Calculations on monoclinic MgCu5Cl12 [C2/m] with r²SCAN+U+rVV10 yield a mean Bader basin volume (Cu) of 10.8 Å³, a mean Bader basin volume (Mg) of 5.4 Å³ and a mean Bader basin volume (Cl) of 26.8 Å³.
Calculations on orthorhombic Ir5Sr2Ge4 [Fmmm] with r2SCAN yield a mean Bader basin volume (Sr) of 17.9 Å³, a mean Bader basin volume (Ir) of 22.4 Å³ and a mean Bader basin volume (Ge) of 15.4 Å³.
Calculations on monoclinic AuCa3Ge3 [C2/m] with r2SCAN yield a mean Bader basin volume (Ca) of 14.6 Å³, a mean Bader basin volume (Au) of 28.4 Å³ and a mean Bader basin volume (Ge) of 30.1 Å³.
With r²SCAN+U+rVV10, we obtain for rhombohedral Co2RbSbCl8 [R-3] a mean Bader basin volume (Rb) of 29.4 Å³, a mean Bader basin volume (Co) of 12.9 Å³, a mean Bader basin volume (Sb) of 18.5 Å³ and a mean Bader basin volume (Cl) of 30.3 Å³.
Calculations on monoclinic Mn4CuO8 [C2/m] with r²SCAN+U yield a mean Bader basin volume (Cu) of 10.7 Å³, a mean Bader basin volume (Mn) of 7.8 Å³ and a mean Bader basin volume (O) of 13.7 Å³.
With r2SCAN, we obtain for tetragonal In4Ni15Si [P4/mmm] a mean Bader basin volume (Ni) of 11.8 Å³, a mean Bader basin volume (In) of 14.0 Å³ and a mean Bader basin volume (Si) of 10.9 Å³.
With r²SCAN+rVV10, we obtain for orthorhombic VNiTe5 [Cmcm] a mean Bader basin volume (Ni) of 12.4 Å³, a mean Bader basin volume (V) of 10.9 Å³ and a mean Bader basin volume (Te) of 30.8 Å³.
With r2SCAN, we obtain for tetragonal Pd4ZrHf2Sb4 [I-42m] a mean Bader basin volume (Hf) of 14.9 Å³, a mean Bader basin volume (Zr) of 15.1 Å³, a mean Bader basin volume (Pd) of 22.5 Å³ and a mean Bader basin volume (Sb) of 28.7 Å³.
Calculations on rhombohedral Nb6TaGe [R-3m] with r2SCAN yield a mean Bader basin volume (Ta) of 18.7 Å³, a mean Bader basin volume (Nb) of 17.1 Å³ and a mean Bader basin volume (Ge) of 19.5 Å³.
Calculations on AlVO4 [C2221] with r2SCAN yield a mean Bader basin volume (Al) of 3.6 Å³, a mean Bader basin volume (V) of 7.6 Å³ and a mean Bader basin volume (O) of 19.8 Å³.
With r2SCAN, we obtain for rhombohedral NaO8 [R-3m] a mean Bader basin volume (Na) of 8.9 Å³ and a mean Bader basin volume (O) of 15.0 Å³.
With r²SCAN+rVV10, we obtain for monoclinic AlGa2Te3 [C2/m] a mean Bader basin volume (Ga) of 21.2 Å³, a mean Bader basin volume (Al) of 9.3 Å³ and a mean Bader basin volume (Te) of 44.5 Å³.
With r²SCAN+rVV10, we obtain for monoclinic Sn4AuSe2S [P2/m] a mean Bader basin volume (Au) of 26.4 Å³, a mean Bader basin volume (Sn) of 21.7 Å³, a mean Bader basin volume (Se) of 28.4 Å³ and a mean Bader basin volume (S) of 25.1 Å³.
With r²SCAN+rVV10, we obtain for monoclinic YTl3Cl6 [C2] a mean Bader basin volume (Tl) of 32.1 Å³, a mean Bader basin volume (Y) of 13.9 Å³ and a mean Bader basin volume (Cl) of 33.4 Å³.
Calculations on tetragonal silver tetrafluoroaurate [I4/mcm] with r2SCAN yield a mean Bader basin volume (Ag) of 17.9 Å³, a mean Bader basin volume (Au) of 17.4 Å³ and a mean Bader basin volume (F) of 13.1 Å³.
Calculations on cubic TiAg3TlTe4 [P-43m] with r²SCAN+rVV10 yield a mean Bader basin volume (Tl) of 36.0 Å³, a mean Bader basin volume (Ag) of 26.2 Å³, a mean Bader basin volume (Ti) of 12.3 Å³ and a mean Bader basin volume (Te) of 42.5 Å³.
With r²SCAN+rVV10, we obtain for triclinic C4H18N2O9P2 [P-1] a mean Bader basin volume (C) of 7.7 Å³, a mean Bader basin volume (H) of 4.0 Å³, a mean Bader basin volume (P) of 2.9 Å³, a mean Bader basin volume (O) of 16.6 Å³ and a mean Bader basin volume (N) of 12.7 Å³.
With r2SCAN, we obtain for orthorhombic Ta8BaO14 [Pbam] a mean Bader basin volume (Ba) of 21.6 Å³, a mean Bader basin volume (Ta) of 11.2 Å³ and a mean Bader basin volume (O) of 12.5 Å³.
Calculations on monoclinic YbNaAs2O7 [C2] with r2SCAN yield a mean Bader basin volume (Na) of 8.9 Å³, a mean Bader basin volume (Yb) of 12.4 Å³, a mean Bader basin volume (As) of 7.7 Å³ and a mean Bader basin volume (O) of 16.8 Å³.
Calculations on rhombohedral RaF4 [R-3m] with r2SCAN yield a mean Bader basin volume (Ra) of 25.6 Å³ and a mean Bader basin volume (F) of 12.4 Å³.
Calculations on tetragonal Cu8Pd [I4/mmm] with r2SCAN yield a mean Bader basin volume (Pd) of 15.5 Å³ and a mean Bader basin volume (Cu) of 11.4 Å³.
Calculations on C5H7NO5S [P21/c] with r²SCAN+rVV10 yield a mean Bader basin volume (C) of 7.7 Å³, a mean Bader basin volume (H) of 6.0 Å³, a mean Bader basin volume (O) of 17.0 Å³, a mean Bader basin volume (N) of 10.0 Å³ and a mean Bader basin volume (S) of 5.8 Å³.
With r²SCAN+rVV10, we obtain for trigonal TiZrS4 [P-3m1] a mean Bader basin volume (Zr) of 11.9 Å³, a mean Bader basin volume (Ti) of 9.0 Å³ and a mean Bader basin volume (S) of 26.4 Å³.
Calculations on monoclinic Ga2Pd8Zr [C2/m] with r2SCAN yield a mean Bader basin volume (Zr) of 12.5 Å³, a mean Bader basin volume (Pd) of 16.6 Å³ and a mean Bader basin volume (Ga) of 11.6 Å³.
Calculations on tetragonal In2AgRh [P4/mmm] with r2SCAN yield a mean Bader basin volume (Rh) of 18.6 Å³, a mean Bader basin volume (Ag) of 19.6 Å³ and a mean Bader basin volume (In) of 17.3 Å³.
With r2SCAN, we obtain for Cu4Zn4Al [I4/mmm] a mean Bader basin volume (Cu) of 13.1 Å³, a mean Bader basin volume (Zn) of 13.2 Å³ and a mean Bader basin volume (Al) of 9.7 Å³.
With r2SCAN, we obtain for monoclinic CmAtO5 [C2/c] a mean Bader basin volume (Cm) of 16.6 Å³, a mean Bader basin volume (At) of 12.1 Å³ and a mean Bader basin volume (O) of 16.1 Å³.
With r2SCAN, we obtain for monoclinic EuKP4O12 [P21/c] a mean Bader basin volume (K) of 21.3 Å³, a mean Bader basin volume (Eu) of 14.6 Å³, a mean Bader basin volume (P) of 2.9 Å³ and a mean Bader basin volume (O) of 16.0 Å³.
With r2SCAN, we obtain for TiV5C4 [C2/m] a mean Bader basin volume (Ti) of 7.4 Å³, a mean Bader basin volume (V) of 10.6 Å³ and a mean Bader basin volume (C) of 11.1 Å³.
With r2SCAN, we obtain for orthorhombic WTi2Si6 [C222] a mean Bader basin volume (Ti) of 9.4 Å³, a mean Bader basin volume (W) of 15.9 Å³ and a mean Bader basin volume (Si) of 14.7 Å³.
With r²SCAN+rVV10, we obtain for orthorhombic NbNaRb2Se4 [Fddd] a mean Bader basin volume (Rb) of 31.0 Å³, a mean Bader basin volume (Na) of 10.3 Å³, a mean Bader basin volume (Nb) of 15.9 Å³ and a mean Bader basin volume (Se) of 46.4 Å³.
Calculations on cubic AlPtNiHf [F-43m] with r2SCAN yield a mean Bader basin volume (Hf) of 12.3 Å³, a mean Bader basin volume (Ni) of 15.3 Å³, a mean Bader basin volume (Pt) of 25.5 Å³ and a mean Bader basin volume (Al) of 7.8 Å³.